{"compound": "Fe2Co4MnNi", "space_group": "P4/mmm", "system": "1 + 1 superlattice", "method": "MEAM (force field)", "elastic stiffness c44 [GPa]": 105.7, "νH": 0.334, "longitudinal sound speed in the polycrystalline material [km s⁻¹]": 6.006, "isotropic aggregate VS [km s⁻¹]": 3.001, "Debye temperature from elastic constants [K]": 446.2}
{"compound": "ordered ZnS0.5Te0.25Se0.25", "space_group": "P-4m2", "system": "1 + 1 superlattice", "method": "PBE", "elastic stiffness c44 [GPa]": 36.98}
{"compound": "Janus SnSSe", "space_group": "P3m1", "method": "r2SCAN+D3(BJ)", "elastic stiffness c44 [GPa]": 9.11, "νH": 0.241}
{"compound": "Sc2PBi", "space_group": "R-3m", "method": "PET-OMat-S (machine-learned potential)", "elastic stiffness c44 [GPa]": 37.21, "ω_max(Γ) of the simulation cell [1/cm]": 318.8, "νH": 0.355, "longitudinal sound speed in the polycrystalline material [km s⁻¹]": 4.170, "isotropic aggregate VS [km s⁻¹]": 1.977, "Debye temperature from elastic constants [K]": 234.3}
{"compound": "BaAuBi", "space_group": "P6_3/mmc", "method": "RPBE", "elastic stiffness c44 [GPa]": 17.01, "νH": 0.266, "longitudinal sound speed in the polycrystalline material [km s⁻¹]": 2.740, "isotropic aggregate VS [km s⁻¹]": 1.548, "Debye temperature from elastic constants [K]": 156.5}
{"compound": "MgSn2I3Br3", "space_group": "P-31m", "system": "2 + 2 superlattice", "method": "PET-OMat-S+D3(BJ) (machine-learned potential)", "elastic stiffness c44 [GPa]": 16.80, "νH": 0.338, "longitudinal sound speed in the polycrystalline material [km s⁻¹]": 3.046, "isotropic aggregate VS [km s⁻¹]": 1.506, "Debye temperature from elastic constants [K]": 154.7}
{"compound": "ordered Sn0.5Ge0.5SSe", "space_group": "P3m1", "system": "2 + 2 superlattice", "method": "PBE+D3(BJ)", "elastic stiffness c44 [GPa]": 10.59, "νH": 0.260}
{"compound": "Ni2MnFe", "space_group": "P-6m2", "system": "1 + 1 superlattice", "method": "SevenNet-l3i5 (machine-learned potential)", "elastic stiffness c44 [GPa]": 53.00, "νH": 0.297, "longitudinal sound speed in the polycrystalline material [km s⁻¹]": 5.809, "isotropic aggregate VS [km s⁻¹]": 3.119, "Debye temperature from elastic constants [K]": 469.7}
{"compound": "ordered InGa0.5Al0.5O3", "space_group": "R3", "method": "SevenNet-0 (machine-learned potential)", "elastic stiffness c44 [GPa]": 57.48, "νH": 0.310, "longitudinal sound speed in the polycrystalline material [km s⁻¹]": 6.237, "isotropic aggregate VS [km s⁻¹]": 3.272, "Debye temperature from elastic constants [K]": 489.0}
{"compound": "KSnSb", "space_group": "P6_3mc", "method": "r2SCAN", "elastic stiffness c44 [GPa]": 14.52, "νH": 0.241, "longitudinal sound speed in the polycrystalline material [km s⁻¹]": 3.227, "isotropic aggregate VS [km s⁻¹]": 1.885, "Debye temperature from elastic constants [K]": 187.1}
{"compound": "Co2AgPd", "space_group": "P-6m2", "system": "1 + 1 superlattice", "method": "EAM (force field)", "elastic stiffness c44 [GPa]": 41.87, "νH": 0.358, "longitudinal sound speed in the polycrystalline material [km s⁻¹]": 4.771, "isotropic aggregate VS [km s⁻¹]": 2.244, "Debye temperature from elastic constants [K]": 314.0}
{"compound": "YNbN2Se", "space_group": "P-6m2", "method": "PET-MAD-S 1.6 (machine-learned potential)", "elastic stiffness c44 [GPa]": 51.71, "ω_max(Γ) of the simulation cell [1/cm]": 806.7}